Simulation summary

Formula, Symmetry, Theory, Remark, Energy of formation [eV per atom]
Al₄ScBN₆, P3m1, MACE-MPA-0 (machine-learned potential), -, -1.21
Fe₂₄Ti₄Hf, I-43m, PBE, -, -0.10
Y₃Si₆N₁₁, P4bm, PBE+rVV10L, doubtful: it includes the strain energy of another functional's geometry, -1.40
Al₃Rh, P-6m2, PET-OMat-S (machine-learned potential), -, -0.37